First-principles data

Au4GeSb3 (Pm-3m, no. 221), In replacing Au (In_Au) (next to 6 Sb), on 1 of 16 sublattice sites
functional: DFT-r2SCAN
near-Fermi-level density of states (DOS, window half-width ≈ 0.4 eV): 0.409 states/eV per atom

ordered CdS0.2Se0.8 (Cm, no. 8)
functional: DFT-PBEsol
CBM effective mass: 0.06 m_0

CuTi2O5 (C2/c, no. 15), neutral missing Cu atom (v_Cu), supercell size: 32 atoms
functional: r2SCAN+rVV10
net μ_spin per cell: 1 μ_B
maximum atom-resolved spin moment: 0.915 μ_B

ordered Ti3Te0.5Se0.5 (Pm-3, no. 200)
functional: RPA@r2SCAN
mixing enthalpy with respect to Pm-3n Ti3Te and Pm-3n Ti3Se: 12.08 meV per atom

Te2Se (R3m, no. 160), 2D sheet, 2-layer slab
functional: r2SCAN+D3(BJ)
remark: doubtful
IP: 5.84 eV

ordered Ta0.25Nb0.75Mo (Pmmm, no. 47), neutral missing Nb atom (v_Nb) (site 1 of 2), 32-atom supercell, elemental reference states
functional: DFT-HSE06
remark: doubtful: it includes the strain energy of another functional's geometry
formation energy E_f: 5.29 eV

YRhAuAg (Pmmm, no. 47)
functional: r2SCAN+SOC
remark: doubtful
near-Fermi-level density of states (DOS, window half-width ≈ 0.4 eV): 0.197 states/eV per atom

SrFe2P4 (I4/mmm, no. 139), Cu replacing Fe (Cu_Fe), on 1 of 8 sublattice sites
functional: DFT-r2SCAN
unit cell dimension a: 6.622 Å
c: 5.340 Å
average bond length at the dopant site (4 nearest neighbors): 2.281 Å
lattice volume change on a per-atom basis: 0.969 %

BaSr2Ga2Si2, thin (010)-oriented layer, thickness t ≈ 12 Å (ordered-cell indices), La substitution at the outermost Ba sites
functional: HISS
workfunction: 3.61 eV

Mg3Au2Zn2 (Cmmm)
functional: PET-MAD-S 1.6 (machine-learned potential)
volume: 17.1 Å^3/atom

CaLa4Au5 (P4/mmm, no. 123)
functional: DFT-HSE06
theoretical band gap: 0.00 eV

Ti3NiS6 (R-3), (11-20) surface, 5.8 Å film
functional: DFT-PBEsol
surface energy: 0.76 J m⁻²

ZrTi5NbN7 (Cm, no. 8)
functional: DFT-r2SCAN
near-Fermi-level density of states (DOS, window half-width ≈ 0.4 eV): 0.417 states/eV per atom

K2CdSiTe4 (I-42m, no. 121)
functional: DFT-r2SCAN
volume: 33.7 Å^3/atom

Hf5TaRu6 (Immm, no. 71)
functional: DFT-r2SCAN
unit cell dimension a: 4.550 Å
cell parameter along the b axis: 6.429 Å
c: 13.64 Å

Al4PAs2Sb (I-42m)
functional: DFT-HSE06
E_form: -0.55 eV per atom

Ag5Al (Cmmm, no. 65)
functional: DFT (LDA)
volume: 15.8 Å^3/atom

Nb2PtSi2 (P4/mbm, no. 127), neutral missing Si atom (v_Si), supercell size: 30 atoms
functional: vdW-DF2
near-Fermi-level density of states (DOS, window half-width ≈ 0.4 eV): 0.586 states/eV per atom

SrCa5Se6 (C2/m, no. 12)
functional: DFT-PBEsol
volume: 26.0 Å^3/atom

Sn2Ge5Si (Pm)
functional: DFT-HSE06
near-Fermi-level density of states (DOS, window half-width ≈ 0.4 eV): 0.022 states/eV per atom

(100)-oriented K2NiF4-type Ca2SiO4 surface, d_slab = 5.3 Å
functional: HSEsol
theoretical band gap: 3.33 eV

CuInSn2 (P4/mmm, no. 123)
functional: DFT-PBEsol
near-Fermi-level density of states (DOS, window half-width ≈ 0.4 eV): 0.383 states/eV per atom

(11-20)-oriented RbScS2 surface (R-3m, no. 166), d_slab = 5.7 Å
functional: DFT-HSE06
⟨dNN⟩: 2.692 Å
geometric slab thickness excluding atomic radii: 4.888 Å
shortest interatomic distance d_min: 2.412 Å

SnTeS4 (P2/m, no. 10), 2D sheet, 2-layer slab
functional: rVV10
conduction band minimum below the vacuum level: 5.53 eV